First-principles data

Crystal & Space group & Case & Theory & Remark & Result \\
\hline
CuAu4Pd3 & C2/m & (010) facet, film thickness 10.0 Å & vdW-DF3-opt1 & doubtful & density of states within about 0.2 eV of the Fermi level 0.477 states/eV per atom \\
AlCu3Ni4 & Pmm2 & neutral copper vacancy (site 3 of 3), supercell of 32 atoms & r2SCAN & - & density of states within about 0.4 eV of the Fermi level 0.778 states/eV per atom \\
Zr3FeAl3Si2 & P-62m & (10-10) surface, 5.7 Å film & PET-OMat-S (machine-learned potential) & - & surface energy 1.6 J/m² \\
SrCa3Cu4 & P3m1 & Pd substituting for Cu (site 2 of 4), 1 in 16 & HSE06 & - & density of states within about 0.4 eV of the Fermi level 0.504 states/eV per atom \\
Ni2Fe2CoPd2 & Pm & - & EAM (force field) & - & shear modulus (Hill average) 52.03 GPa; Young's modulus (Hill average) 140.5 GPa; highest zone-centre vibration of the computed cell 284.1 cm⁻¹; energy of mixing from Ni2Fe2Co3 and Ni2Fe2Pd3 in the R3m structure 2.941 meV/atom; Poisson's ratio (Hill average) 0.350; longitudinal speed of sound in a polycrystal 4.860 km/s \\
CuInTe2 & I-42d & Sb substituting for In, 1 in 8 & PET-OMat-S (machine-learned potential) & - & substitution energy 1.3 eV \\
FeIr3 & Pm-3m & Mo substituting for Fe, 1 in 8 & PBEsol & doubtful & density of states within about 0.4 eV of the Fermi level 1.086 states/eV per atom; spin polarisation near the Fermi level 11.91 %; net spin moment of the cell 13.72 μB; largest spin moment on one atom 2.532 μB \\
PdF2-type CoF2 & - & neutral cobalt vacancy, supercell of 24 atoms & PBEsol & not the ground state & density of states within about 0.4 eV of the Fermi level 0.913 states/eV per atom; spin polarisation near the Fermi level -96.79 %; net spin moment of the cell 23 μB; largest spin moment on one atom 2.777 μB \\
Ga4NP2Sb & P3m1 & (11-20) facet, film thickness 5.7 Å & SOGGA & - & ionization potential 5.0 eV \\
Sr2TeBr2 & R-3m & nanosheet, 2L & TASK & - & ionization potential 6.2 eV \\
Cu2SiSe3 & Imm2 & selenium-site arsenic (next to 3 Cu and 1 Si), 1 in every 15 substituted & LDA & - & density of states within about 0.4 eV of the Fermi level 0.208 states/eV per atom \\
W4Ag & I4/m & Cu substituting for Ag, 1 in 5 & r2SCAN & - & substitution energy -0.8 eV \\
Ga5In2Sb7 & I-4m2 & gallium-site aluminum (site 2 of 3), 1 in every 10 substituted & r2SCAN & - & substitution energy -0.1 eV \\
HfSeTe & Cm & nanosheet, 2L & HSE06+D3(BJ) & - & calculated smallest direct gap 0.441 eV \\
SrLa2S2F4 & I4/mmm & As substituting for S, 1 in 8 & r2SCAN & doubtful & calculated widest gap near the Fermi level 0.816 eV \\
InPt2Ba5 & Fmmm & - & r2SCAN & - & density of states within about 0.4 eV of the Fermi level 0.713 states/eV per atom \\